{"compound": "Zn2Ti3O8", "space_group": "P4332", "method": "G0W0 from r2SCAN, before the exciton", "computed QP gap Eg (G₀W₀, no e–h interaction) [eV]": 4.71}